We ran BEEF-vdW on Ru5Ir in P-62m (remark: doubtful) and found that its electronic density of states near the Fermi level (within about 0.2 eV) is 0.845 states/eV per atom.

We ran rev-vdW-DF2 on HfWAu$_8$ in Cmmm and found that its electronic density of states near the Fermi level (within about 0.2 eV) is 0.523 states/eV per atom.

We ran r2SCAN on WTi$_3$Si$_3$Ge in Pm and found that its electronic density of states near the Fermi level (within about 0.2 eV) is 0.467 states/eV per atom.

When HfGeAs in P4/nmm is calculated with HSE06, the electronic density of states near the Fermi level (within about 0.2 eV) is 0.279 states/eV per atom.

We ran LDA on ScTaB$_4$ in Immm and found that its electronic density of states near the Fermi level (within about 0.2 eV) is 0.124 states/eV per atom.

We ran PBEsol on Si4GeC3 in P-43m and found that its electronic density of states near the Fermi level (within about 0.2 eV) is 0.144 states/eV per atom.

When Sc$_4$IrZn$_3$ in P4/mmm is calculated with HSE06, the electronic density of states near the Fermi level (within about 0.2 eV) is 0.452 states/eV per atom, the Voigt–Reuss–Hill shear modulus is 57.46 GPa, the modulus of elasticity (Hill average) is 144.0 GPa, the elastic constant C$_{11}$ is 184.5 GPa, the elastic constant C$_{12}$ is 35.80 GPa and the elastic constant C$_{13}$ is 72.69 GPa.

When ScAgGaSn in Pmmm is calculated with WC, the electronic density of states near the Fermi level (within about 0.2 eV) is 0.390 states/eV per atom and the mean magnitude of the group velocity on the Fermi surface is 7.068 10⁵ m/s.